{"compound": "initially clean asymmetric-dimer Si(100)-p(2×2) with H added to a coverage of 3.4 × 10¹⁴ atoms/cm²", "system": "recoil ejection of SiH from the surface, 9.649 eV of recoil energy imparted along the outward normal to the entire SiH moiety, attached via 3 Si–Si bonds with its Si lying 1.39 Å beneath the topmost atom, 1.18 nm² simulation cell, 0 K, single run", "method": "r2SCAN molecular dynamics", "kinetic energy of the SiH centre-of-mass motion normal to the surface after 76.25 fs [eV]": 1.18, "kinetic energy of the SiH centre-of-mass motion normal to the surface after 94.46 fs [eV]": 0.97, "kinetic energy of the SiH centre-of-mass motion normal to the surface after 115.8 fs [eV]": 0.69}